[DFT (r2SCAN)] 2H-WSe2 (P63/mmc), Cl on Se's site next to interstitial H, 2H polytype, at the measured lattice, charge 0, Cs symmetry, local vibrational mode: the 3rd highest of 3, a bend or wag of H across its bonds to W and Cl: KE(defect H)/KE(mode) = 0.96, squared amplitude of the normalized mass-weighted eigenvector on a W atom 1.61 Å from the defect H = 0.03, angle of the mode eigenvector to the crystallographic c axis at the defect's hydrogen atom = 88 °
[r2SCAN-D4/SMD//B3LYP-D4] aqueous cleavage of the Sn-O bond of Sn(CH3)2(OH)-OSn(OH)2CH3 (a cluster model of a tin-oxo resist) by H2O2 (keeping its O-O bond), pathway with the entering group first bound to the metal, at 1 M etchant with 3 more explicit waters (remark: this method missed its lab check; no saddle was found, so a constrained structure stands in for it; includes the metal's uptake of water; the metal may hold too few waters; forms with a further bridge, which can be much lower, were left out): ΔG_TS2 relative to the free reactants (Sn-O breaking, T = 25 °C) = 0.3 kJ/mol
[DFT (r2SCAN)] rock salt GaN with Be on 4.17% of the cation sites and Si on 4.17% of the cation sites, stress-free, one quasi-random Ga44Be2Si2N48 cell (remark: the same calculation in r2SCAN+rVV10 missed its lab check): energy referenced to the wurtzite polymorph = 951.0 meV per formula unit
[r2SCAN+rVV10] ZnF2(110), ligand transfer F* + HCOOH → HCOO* + HF, which hands HCOO to a top Zn atom (originally bonded to 5 F), 1.65 nm² cell (remark: this method missed its lab check on barriers; the product has a lower form): overall barrier including desorption (largest rise from any state to a later one) = 1.25 eV
[rev-vdW-DF2] NH₂/NH-terminated β-Si₃N₄(0001) (6.0 NH₂ nm⁻², 6.0 NH nm⁻²), band of the less bonded N-H stretch of hydrogen-bonded NH2 bonded to Hf and Si (one mode per cell) at the reacting site before the step N-H* + N-HfCl3* → (N)2HfCl2* + HCl (earlier: HfCl4 binds at N-H and loses Cl as HCl), cell area 1.5 nm²: avg. bond length (stretching bonds) = 1.027 angstrom
[binary-encounter-Bethe (BEB) theory on G0W0 levels//ωB97X-D3(BJ)] gaseous BH2(OMe), name: methoxyborane (remark: not checked against measurements): k_ion (Maxwellian electrons, kBT = 2 eV) = 7.5e-17 m³/s, k_ion (Maxwellian electrons, kBT = 3 eV) = 8.4e-16 m³/s, k_ion (Maxwellian electrons, kBT = 5 eV) = 6.9e-15 m³/s, k_ion (Maxwellian electrons, kBT = 10 eV) = 4.2e-14 m³/s
[PBE0-D3(BJ)/SMD//B3LYP-D4] aqueous oxidation of the Si-Sb bond of SiH2(OH)-SbH2 (a cluster model of antimony-doped silicon) by H2SO5, 3 extra waters included explicitly, relative to the preassociated etchant at 1 M, single-step oxidation path (remark: this method missed its lab check; the change with temperature is unreliable; a lower path may exist): log₁₀(k_TST/s⁻¹) per bond (80 °C, [preassociated etchant] = 1 M) = 2.3, log₁₀(k_TST/s⁻¹) per bond (130 °C, [preassociated etchant] = 1 M) = 2.5
[PBEsol ΔSCF on r2SCAN+rVV10 geometries] Ru(0001) slab with an ordered (2×2) overlayer of O adatoms in threefold hcp positions (¼ monolayer), C atom (bonded to 3 H and N; C-N 1.46 Å) of intact adsorbed SiH2(NMe2)2, adsorption density 0.99 nm⁻² (remark: not checked against measurements; at best metastable, as a reacted form is lower; a bond of the surface opens): core-level C 1s binding-energy shift (relative to C bonded to 3 H and N in gaseous SiH2(NMe2)2, after adding the adsorbate-free surface's work function) = -0.89 eV
[r2SCAN ΔSCF on r2SCAN+rVV10 geometries] 2×1-reconstructed Si(100) slab with both atoms of every dimer singly Cl-terminated, C atom (in C2H2; bonded to H and C, and to Si of the surface) of reacted C2H2 (turned into C2H2Cl (with Cl from the slab, on Si)), adsorption density 0.85 nm⁻² (remark: other products may be lower): EB(C 1s) (adsorbate-free surface E_vac = 0, calibrated to one experimental line) = 289.15 eV
[transition-state theory on HSE06-D3(BJ)//r2SCAN+rVV10] OH-terminated amorphous SiO₂ (4.1 OH nm⁻²), reaction O-H* + SiMe4 → O-SiMe3* + CH4 (first ligand exchange), 1.45 nm² supercell (remark: r2SCAN+rVV10 missed its lab check on barriers; one patch of a glass that a learned potential made; the reference surface relaxed to a lower form): base-10 logarithm of the forward reaction rate constant (s⁻¹) from the adsorbed complex at 300 °C = -1.5, base-10 logarithm of the forward reaction rate constant (s⁻¹) from the adsorbed complex at 400 °C = 0.7
[HISS] near-interfacial V_O center in the SiO₂ (amorphous)/β-Ga₂O₃(2̄01) stack, 2.9 Å into the β-Ga₂O₃ layer from interface 1, site with 4 gallium neighbours (remark: one site in one model; a metastable level in HSE06; the same calculation in HSE06 missed its lab check): defect transition energy (+1/0) measured upward from the top of the β-Ga₂O₃ valence band = 3.17 eV, defect transition energy (0/-1) measured upward from the top of the β-Ga₂O₃ valence band = 5.06 eV
[optB86b-vdW on r2SCAN geometries] hexagonal NbSi₂ (P6₂22), Ir diffusion via vacancies, Si-substitutional, in a pair with V_Si, rich limits at Δμi = 0 or zero vacancy formation energy, whichever is reached first, without other compounds (remark: the same calculation in r2SCAN missed its lab check; diffusion in real samples may be far faster): activation energy of diffusion with equilibrium vacancies, Nb-rich = 2.01 eV, activation energy of diffusion with equilibrium vacancies, Si-rich = 2.81 eV
[PBEsol ΔSCF on r2SCAN+rVV10 geometries] hydroxylated (1̄11) facet of m-HfO₂ bearing 2.3 terminal and 2.3 bridging OH groups plus 2.3 adsorbed H₂O per nm², N atom (in C8H26N4Zr; bonded to H, 2 C and Zr; donating an H bond to O; one of 2 alike) of reacted Zr(NMe2)4 (turned into C8H26N4Zr (with H2 from the slab, on O)), adsorption density 0.76 nm⁻² (remark: not checked against measurements; other products may be lower): binding-energy shift of the N 1s photoelectron peak relative to the N site bonded to 2 C and Zr in the gas-phase TDMAZ precursor = 1.69 eV
[harmonic transition-state theory on r2SCAN+rVV10//rev-vdW-DF2] reaction Ru(dmbd)(CO)3* → Ru(dmbd)(CO)2* + CO* on Al-terminated RuAl(100) precovered with 16.1 H per nm², 1.61 nm² cell, dmbd: 2,3-dimethylbutadiene (remark: the same calculation in rev-vdW-DF2 missed its lab check on clean surfaces' barriers; the barrier may be too high, as the path starts above the reactants' lowest state; the saddle has no imaginary mode on a rigid slab; may be too fast, as any rise to the separated fragments isn't counted): decadic logarithm of the forward rate coefficient in s⁻¹ at 200 °C = 2.9, decadic logarithm of the forward rate coefficient in s⁻¹ at 300 °C = 4.6, decadic logarithm of the forward rate coefficient in s⁻¹ at 400 °C = 5.8, log10 of the reactive sticking coefficient at 300 °C, neglecting site blocking by the layer = 0.0
[rev-vdW-DF2] subsurface interstitial O under the TiN(100) surface, the most weakly bound atom of an adsorbed layer of 9.8 O atoms/nm² (7 per cell), with the others left on the surface, most stable site 2.15 to 4.3 Å deep (remark: this method missed its lab check on pure metals; metastable, as a structure with a displaced host atom lies over 1 eV lower; reference state: metastable, as a structure with a displaced host atom lies over 1 eV lower): energy referenced to oxygen adsorbed on the surface = 3.04 eV
[HSE06 on r2SCAN geometries] cubic Ge (Fd3̄m), Ge vacancy at the 90° Shockley partial, Burgers vector 1/6⟨112⟩, line along ⟨110⟩, glide plane (111), core structure: glide set, with the single-period reconstruction, one defect per 16.1 Å of line (remark: the same calculation in r2SCAN missed its lab check in Si; an electronic state is unsure; may include the metastable core's own relaxation): defect–dislocation interaction energy at EF = Eg/2 above the VBM, attraction counted as positive, charge -1 at the core and -2 in bulk = 2.05 eV, dislocation binding energy of the defect with charge 0, positive if attractive = 2.22 eV, dislocation binding energy of the defect with charge -1, positive if attractive = 2.09 eV
[PBE0-D3(BJ)//ωB97X-D3(BJ)] gas-phase oxidative addition Rh(EtCp)(CO) + HF → RhH(EtCp)F(CO) (remark: the same calculation in ωB97M-V missed its lab check on activation energies): activation enthalpy ΔH‡ at 298 K for the singlet pathway from isolated reactants = 7.2 kJ/mol
[rev-vdW-DF2//r2SCAN+rVV10] clean GaAs (110), neutral Mg atom on Ga's site, 1.35 nm² surface cell (remark: r2SCAN+rVV10 missed its lab check): surface segregation energy from the 6th atomic layer, negative if favorable = -0.09 eV, segregation energy, 6th atomic layer → 2nd atomic layer (negative = favourable) = -0.15 eV, E(layer 3) − E(layer 6) = 0.01 eV, ΔE_seg (L6 → L4), <0 favourable = -0.01 eV
[rev-vdW-DF2] Pt(CH₃)₂(CO)₂(g) + 2 N₂O(g) → Pt(s) + 4 CO(g) + 3 H₂(g) + 2 N₂(g) (remark: this method missed its lab check, putting depositions too far uphill): reaction energy without zero-point or thermal corrections = -0.68 eV, thermodynamic driving force as ΔG of reaction at 200 °C, each gas at 1 bar = -5.27 eV, thermodynamic driving force as ΔG of reaction at 300 °C, each gas at 1 bar = -6.05 eV, thermodynamic driving force as ΔG of reaction at 400 °C, each gas at 1 bar = -6.84 eV
[r2SCAN+rVV10] Al₂SiO₅ with an amorphous structure, reaction Al-O + HCl → Al-Cl + H-O of one molecule with one Al-O bond, one representative bond of length 1.81 Å between the attacked Al (bound to 4 O) and the departing O (bound to 1 Si and 2 Al, at 112° and 122° to the bond) (remark: barely checked against measurements; a learned potential made the glass; other bonds change too; probably about 0.2 eV too low, to judge by coupled cluster on molecules; the search is unsure in glasses with a metal): transition state energy ETS (referenced to the free gas and pristine glass) = 1.94 eV
[PBEsol on r2SCAN geometries] Mg atom inserted into amorphous Ru₇₂B₂₈, optimized from starting points in the largest free-volume pockets, avg. over sites (remark: the same calculation in r2SCAN missed its lab check; a learned potential made the glass; other atoms move most in some hops; single hops understate the barrier to diffusion): lowest barrier for a single hop = 2.17 eV
[rev-vdW-DF2 on r2SCAN+rVV10 geometries] a-SiO₂ with OH:Si = 1:6 (Si₃₆O₇₅H₆ cell), reaction Si-O + CH3OH → Si-OCH3 + H-O of one molecule with one Si-O bond, at the bond site of the lowest-energy saddle point identified (remark: barely checked against measurements; the glass is a bond-switching model; probably about 0.2 eV too low, to judge by coupled cluster on molecules): activation energy relative to the molecule's lowest-energy state next to the bond = 0.73 eV
[RPBE//rev-vdW-DF2] H₂O₂* dissociation to OOH* + H* on CO/Ir(111) with 7.8 CO species/nm², surface cell area 1.03 nm² (remark: the layer rearranges into a higher form than its reference, and a lower one may exist; the reactant is unbound in this method, so this means little): forward activation barrier from the adsorbed reactant = 0.70 eV
[DFT (r2SCAN)] In-Ga-Zn oxide (amorphous, 3:2:1 metal atomic ratio), Ga atom (with a share of the trapped electrons; neighbours O at 1.85, 1.94, 2.00 and 2.08 Å; nearest metal In at 2.89 Å; 1.77 Å from the defect) at an O vacancy (charge 0; the missing O was bonded to 2 In, 1 Ga and 1 Zn; nearest metals In at 1.7 Å, Ga at 1.8 Å, Zn at 2.2 Å, In at 2.4 Å and In at 3.4 Å) (remark: such values missed their lab check; a learned potential made the glass): C_Q(⁷¹Ga) = -15.4 MHz, quadrupolar asymmetry parameter ηQ = 0.52
[r2SCAN ΔSCF on r2SCAN+rVV10 geometries] hydroxylated (1̄11) surface of monoclinic ZrO₂ with 4.5 bridging OH groups per nm², Pt atom (bonded to 8 C) of intact adsorbed Pt(MeCp)Me3, adsorption density 0.75 nm⁻² (remark: not checked against measurements; less sure for a transition metal in a compound): core-level Pt 4f7/2 binding-energy shift (relative to Pt bonded to 8 C in gaseous Pt(MeCp)Me3) = -0.62 eV, initial-state part of the Pt 4f7/2 shift (relative to Pt bonded to 8 C in gaseous Pt(MeCp)Me3) = 0.26 eV, final-state (screening) part of the Pt 4f7/2 shift (relative to Pt bonded to 8 C in gaseous Pt(MeCp)Me3) = -0.88 eV
[HSE06 on r2SCAN geometries] amorphous In-Zn mixed oxide with a molar In-to-Zn ratio of 2:1, O atom (bonded to 2 In and 3 Zn at 2.08 to 2.30 Å), sample 3, generated by quenching, no defect introduced (remark: such values missed their lab check; a learned potential made the glass; the sign means little, as η is near 1): ¹⁷O quadrupolar coupling constant C_Q = 1.97 MHz
[r2SCAN-D4/SMD//B3LYP-D4 with 12 explicit outer waters] the aqueous equilibrium [Hf(C2O4)2(H2O)4] ⇌ [Hf(C2O4)2(OH)(H2O)2]⁻ + H2O + H⁺, ligand, in any protonation state: oxalate (remark: the same calculation in ωB97M-V/SMD missed its lab check; the method's mean absolute error on like measurements is 2.6 log units): pKa (25 °C) = 3.7
[ωB97M-V/SMD//B3LYP-D4] aqueous reaction Si(OH)₃-NHSi(OH)₃ + F⁻ + NH₄⁺ (Si–N cleavage, silicon nitride cluster model), 3 additional explicit water molecules, 1 M preassociated etchant, associative pathway (remark: this method missed its lab check; ωB97M-V's Si-N barriers are far below those from measured etch rates): gas-phase electronic component of the free-energy barrier at 25 °C = 6.0 kJ/mol, implicit solvation term in ΔG‡ (25 °C) = 30.7 kJ/mol, ΔZPVE term in ΔG‡ (25 °C) = -5.6 kJ/mol, thermal enthalpy component of the free energy barrier at 25 °C = -4.2 kJ/mol, −TΔS‡ at 25 °C = 8.9 kJ/mol
[DFT-PBEsol] sphalerite-type ZnO with Mn occupying 33.3% of the cation sublattice, cell and ions relaxed to zero stress, single Zn₃₂Mn₁₆O₄₈ SQS cell (remark: not checked against measurements; an electronic state is unsure; a structure has almost no gap, so the k-mesh may be too coarse): energy referenced to the wurtzite polymorph = 9.6 meV per formula unit
[CCSD(T)//ωB97X-D3(BJ)] the gas-phase ligand exchange TaH3F2 + AlH3 → TaH4F + AlH2F (remark: not checked against measurements): enthalpy of reaction at 298 K = 45.4 kJ/mol
[DFT (r2SCAN)] Mo(110) with 0.5 ML O in threefold hollows, (2×1), one impact of a neutral 50 eV Ar atom, incident at 75° from the normal, on a line that passes 1.77 Å from O 1.1 Å above the top and 0.94 Å from O 1.1 Å above the top, slab at 0 K (remark: not checked against measurements; one trajectory, not a mean): reaction energy for initial slab + free projectile → relaxed slab + outgoing species at rest = 0.43 eV
[r2SCAN-D4/SMD//B3LYP-D4] the aqueous cleavage of the Si-Si bond of SiH(OH)2-SiH3 (a cluster model of silicon) by HF2⁻ with NH4⁺, 3 further explicit waters, etchant at 1 mol/L, its parts already together, associative path (remark: this method missed its lab check): effective activation Gibbs energy at 25 °C (maximum rise above the lowest preceding minimum, reactants included) = 55.5 kJ/mol, log₁₀(k_TST/s⁻¹) per bond (25 °C, [preassociated etchant] = 1 M) = 3.1